DFT results

r²SCAN gives Zr₂IrPdCu₂Al₂ (P4̄m2) a real part ε1 of the complex permittivity for 633 nm light of 5.9 and an imaginary dielectric function ε2(633 nm) of 12. r2SCAN+U predicts that In2GaVO6 (R3) has an absolute value of the nuclear quadrupole coupling constant of vanadium of 10.6 MHz and a highest ν_NQR(V) of 2.27 MHz. r²SCAN predicts that EuMgNi₂Ge₂ (P3̄m1) has a Eu 5d partial density of states at the Fermi level per eV per Eu atom of 0.44, a Eu 4f partial density of states at the Fermi level per eV per Eu atom of 0.84, a Ni 3d partial density of states at the Fermi level per eV per Ni atom of 0.55, a Ge 4s partial density of states at the Fermi level per eV per Ge atom of 0.027 and a Ge 4p partial density of states at the Fermi level per eV per Ge atom of 0.46. HSE predicts that Ba₄OSe₃ (Pmm2) has a calculated Eg of 2.75 eV. r2SCAN + SOC predicts that RaPb2S3 (Immm) has a r²SCAN energy gap with spin-orbit interaction of 1.17 eV. r²SCAN gives SrRh₃Ge₂ (P6/mmm) a Ge-site Vzz of -8.33 ×10²¹ V/m², a η of the EFG at Ge of 0.00, an absolute value of the nuclear quadrupole coupling constant of germanium of 39.5 MHz and a highest ν_NQR(Ge) of 6.58 MHz. r²SCAN predicts that Fe6Pd5Au (Immm) has a Fe 3d partial density of states at the Fermi level per eV per Fe atom of 0.73, a Pd 4d partial density of states at the Fermi level per eV per Pd atom of 0.20 and an Au 5d partial density of states at the Fermi level per eV per Au atom of 0.11. r²SCAN gives MnPt₂Zn₂ (Cmmm) an average Mn Bader charge of 0.93 e, an average Pt Bader charge of -0.90 e and an average Zn Bader charge of 0.43 e. r²SCAN predicts that ScAgAuAl (F4̄3m) has a bulk modulus of 118 GPa. r²SCAN gives Pr2Zn17 (R-3m) a bulk modulus of 91 GPa. r2SCAN+rVV10 predicts that CuGaTeSe (Cc) has a mh at 18° to the (100) plane normal of 0.29 m_e, a b-axis hole mass mh,b of 0.58 m_e and a hole effective mass mh* at 18° from [001] of 0.85 m_e. r2SCAN+rVV10 predicts that La6Sb2As3Se (C2/m) has a Fermi-level DOS including spin-orbit effects of 0.22 per eV per atom. r²SCAN predicts that ZrTiCr₄ (P3̄m1) has a distance between nearest chromium atoms of 2.41 angstrom, a shortest Ti–Cr distance of 2.75 angstrom and a shortest Zr–Cr distance of 2.94 angstrom. HSE predicts that Ba3CrTa2O9 (C2/m) has a maximum absolute site-projected moment within Cr spheres of 3.11 μB. r²SCAN predicts that Au₃Zn₇ (C2/m) has an elastic stiffness constant C46 of 7.9 GPa. r2SCAN+U predicts that Sr₂FeTcO₆ (I4/m) has a mean Bader atomic volume of strontium of 15.6 Å3, a mean Bader atomic volume of iron of 7.3 Å3, a mean Bader atomic volume of technetium of 9.2 Å3 and a mean Bader atomic volume of oxygen of 12.3 Å3. r²SCAN predicts that PtAu₄Zn₅ (P4/mmm) has an average Pt Bader charge of -0.76 e, an average Au Bader charge of -0.60 e and an average Zn Bader charge of 0.63 e. r2SCAN+U gives NaV4O10 (P-1) an effective hole mass along a direction 2° from the a axis of 12 m_e and a hole effective mass at 10° from the normal to the ac plane of 28 m_e. r²SCAN predicts that Hf₃Zr₄TiN₈ (R3̄m) has a reflectance at 450 nm of 73 %, a reflectance at 550 nm of 87 %, a reflectance at 633 nm of 89 % and a reflectance at 650 nm of 89 %. r²SCAN predicts that LaPt₂Zn₄ (P4₂/mnm) has a Zn 3d electron count per atom (filled states) of 10 and a zinc 3d band centre (filled states only, Fermi level at zero) of -7.51 eV. r²SCAN predicts that Ca₂AuGeSi₂ (Fmmm) has a Fermi-level DOS including spin-orbit effects of 0.12 per eV per atom. r2SCAN+rVV10 predicts that osmium trioxide difluoride (P2₁/c) has a cohesion energy calculated with SO coupling of 4.45 eV/atom. r²SCAN gives Y₄GaAl₁₂ (Im3̄m) an imaginary part of the dielectric constant due to interband transitions at 0.5 eV of 116, an imaginary part of the dielectric constant due to interband transitions at 0.75 eV of 57, an imaginary part of the dielectric constant due to interband transitions at 1 eV of 46, an imaginary part of the dielectric constant due to interband transitions at 1.25 eV of 45, an imaginary part of the dielectric constant due to interband transitions at 1.5 eV of 43 and an imaginary part of the dielectric constant due to interband transitions at 2 eV of 32. r²SCAN predicts that BaScCo₄P₄ (P4/mmm) has a plasma energy ħω_p of 3.61 eV, a Fermi velocity vF (rms) of 4.21 ×10⁵ m/s, a product of resistivity and mean free path of 16.7 ×10⁻¹⁶ Ω m², a minimum plasma energy ħω_p of 2.14 eV, a max. plasma freq. of 4.15 eV and a ρ × λ (best axis) of 12.8 ×10⁻¹⁶ Ω m². r²SCAN gives ScPd₇Ge₂ (I4/mmm) (remark: metallic, and in good metals electrons carry most of the heat) a B/G ratio of 3.04, a P-wave velocity VP of 4.85 km/s, a transverse wave speed cT of 2.32 km/s, a mean sound velocity vm of 2.61 km/s, a Debye temperature TD of 307 K and a minimal lattice thermal conductivity (k_min) of 0.83 W/mK. r2SCAN+U predicts that AgNiF₅ (C2/c) has a B/G ratio of 2.10, a P-wave velocity VP of 3.87 km/s, a transverse wave speed cT of 2.09 km/s, a mean sound velocity vm of 2.33 km/s, a Debye temperature TD of 294 K and a minimal lattice thermal conductivity (k_min) of 0.80 W/mK. r²SCAN gives FeCuAl₂ (P4/mmm) a Fe-site Vzz of 2.93 ×10²¹ V/m², a η of the EFG at Fe of 0.00, a Cu-site Vzz of -2.64 ×10²¹ V/m², a η of the EFG at Cu of 0.00, an absolute value of the nuclear quadrupole coupling constant of copper of 14.0 MHz and a highest ν_NQR(Cu) of 7.02 MHz. r²SCAN gives Y₂BiTeO₈ (Cmmm) a mean Bader atomic volume of yttrium of 12.4 Å3, a mean Bader atomic volume of bismuth of 16.6 Å3, a mean Bader atomic volume of tellurium of 8.7 Å3 and a mean Bader atomic volume of oxygen of 14.9 Å3. r2SCAN+U gives quadruple perovskite YCu₃Mn₄O₁₂ a plasma energy ħω_p of 2.02 eV, a Fermi velocity vF (rms) of 3.29 ×10⁵ m/s, a product of resistivity and mean free path of 42.0 ×10⁻¹⁶ Ω m² and a transport spin polarization Pt of 100 %. r2SCAN+rVV10 predicts that Na4La3CeS8 (R-3m) has a Js of 0.029 T. r²SCAN predicts that Ba₂RhRuO₆ (C2/m) has an average Ba Bader charge of 1.60 e, an average Rh Bader charge of 1.47 e, an average Ru Bader charge of 2.01 e and an average O Bader charge of -1.11 e. r²SCAN gives Rh₂HfSn (I4/mmm) a worst-axis ρ0λ of 42.0 ×10⁻¹⁶ Ω m².